DFT results

CsK4Pu3O12 (C2/m); r²SCAN+U; μ_0M 0.10 T
AlCr2W (Fm-3m); r²SCAN; μ_0M 0.64 T; spin polarisation P(E_F) -99 %
CsCe2S6 (Immm); r²SCAN+rVV10; μ_0M 0.045 T; spin polarisation P(E_F) 100 %
Nb3ZrS6 (P6_322); r²SCAN; μ_0M 0.061 T; spin polarisation P(E_F) 98 %
Co8VY3 (R3m); r²SCAN; μ_0M 0.58 T; spin polarisation P(E_F) -27 %
Cu2Pd3Mn (P-3m1); r²SCAN; μ_0M 0.67 T; spin polarisation P(E_F) -26 %
Rh3CrLa2As4 (P-4m2); r²SCAN; μ_0M 0.19 T; spin polarisation P(E_F) 5 %
SrCa2MgRh (P4/mmm); r²SCAN; μ_0M 0.046 T; spin polarisation P(E_F) 14 %
Cr2SeSCl2 (Pmm2); r²SCAN+rVV10; μ_0M 0.56 T
ordered Ba0.5Sr1.5Ni (C2/m); r²SCAN+rVV10; μ_0M 0.005 T; spin polarisation P(E_F) 1 %
Ni7Cr (Fm-3m); r²SCAN; μ_0M 0.96 T; spin polarisation P(E_F) -24 %
TaNbP3O12 (R3c); r²SCAN; μ_0M 0.048 T